DFT results

Q: What does PET-OMat-S (machine-learned potential) give for ZnSiN₂ (R3̄m)?
A: The E_f is -0.37 eV/atom.